Q: What does r²SCAN give for YPd<sub>2</sub>Zn<sub>3</sub> in P6/mmm, hexagonal?
A: The ε<sub>2</sub> at 0.5 eV excluding the intraband (Drude) term is 55, the ε<sub>2</sub> at 0.75 eV excluding the intraband (Drude) term is 31, the ε<sub>2</sub> at 1 eV excluding the intraband (Drude) term is 27, the ε<sub>2</sub> at 1.25 eV excluding the intraband (Drude) term is 23, the ε<sub>2</sub> at 1.5 eV excluding the intraband (Drude) term is 13 and the ε<sub>2</sub> at 2 eV excluding the intraband (Drude) term is 7.8.

Q: What does r2SCAN+rVV10 give for SrZn<sub>2</sub>Sb<sub>2</sub> in Amm2, orthorhombic?
A: The ε<sub>2</sub> at 3 eV excluding the intraband (Drude) term is 23 and the ε<sub>2</sub> at 5 eV excluding the intraband (Drude) term is 9.4.

Task: estimate the r²SCAN result for CrIr<sub>5</sub>P in P4/mmm, tetragonal.
Answer: ε<sub>2</sub> at 0.5 eV excluding the intraband (Drude) term 75, ε<sub>2</sub> at 0.75 eV excluding the intraband (Drude) term 65, ε<sub>2</sub> at 1 eV excluding the intraband (Drude) term 57, ε<sub>2</sub> at 1.25 eV excluding the intraband (Drude) term 46, ε<sub>2</sub> at 1.5 eV excluding the intraband (Drude) term 41 and ε<sub>2</sub> at 2 eV excluding the intraband (Drude) term 27

Q: What does r²SCAN give for Sr2IrCuAl4 in Amm2?
A: The ε<sub>2</sub> at 3 eV excluding the intraband (Drude) term is 9.9 and the ε<sub>2</sub> at 5 eV excluding the intraband (Drude) term is 5.2.